Simulation summary

We ran r2SCAN, averaged at 300 K on Li5ReO6 (P3112, trigonal) and found that its average effective mass of holes is 4.99 m_0.